DFT results

Compound, Space group, System, Functional, Remark, Result
trigonal C4SiTa2W, "P3m1, trigonal", -, rSCAN, doubtful: it includes the strain energy of another functional's geometry, formation energy 0.08 eV per atom
monoclinic BrCsO3U, "P21/m, monoclinic", "ε_[010] = +3%, uniaxial", DD-r²SCANH, -, theoretical band gap 4.90 eV
tetragonal ordered PbS0.25Te0.75, "P4/mmm, tetragonal", "ε_[001] = +1%, uniaxial", optPBE-vdW, -, "energy relative to the unstrained cell 1.067 meV/atom; uniaxial stress, positive in tension 1.008 GPa"
Ba3BiAs4, Immm, "+2.25% uniaxial strain along [001], other dimensions held", r²SCAN, -, "energy relative to the unstrained cell 3.403 meV/atom; uniaxial stress, positive in tension 1.444 GPa"
Mg2Ni, Fm-3m, -, CHGNet 0.3.0 (machine-learned potential), without LO-TO splitting, highest zone-center phonon 234 cm⁻¹
trigonal C4NbSiZr2, "P3m1, trigonal", -, HSE06, -, density of states within about 0.2 eV of the Fermi level 0.336 states/eV per atom
LiYTi2O6, R3, -, r²SCAN+rVV10, doubtful: it includes the strain energy of another functional's geometry, formation energy -3.39 eV per atom
monoclinic O4TiW, "C2/m, monoclinic", -, r²SCAN-L, doubtful: it includes the strain energy of another functional's geometry, formation energy -2.48 eV per atom
tetragonal AlFe3Ti2, "P4/mmm, tetragonal", -, PET-OMat-S (machine-learned potential), -, formation energy -0.42 eV per atom
rhombohedral AlCo2Fe2, "R-3m, rhombohedral", -, HSE06, -, magnetic moment 1.77 μB per atom
ZrSnPtSe6, P3m1, +1% biaxial strain in the (0001) plane, r²SCAN+D3(BJ), -, "energy relative to the unstrained cell 2.285 meV/atom; mean in-plane stress, positive in tension 1.468 GPa"
tetragonal CrIr2Ni9, "P4/mmm, tetragonal", same cell size and shape as CrFe2Ni9, SevenNet-l3i5 (machine-learned potential), -, shear modulus (Hill average) 98.92 GPa; Young's modulus (Hill average) 265.1 GPa; elastic constant C11 358.1 GPa; elastic constant C12 239.3 GPa; elastic constant C13 235.7 GPa; elastic constant C33 351.6 GPa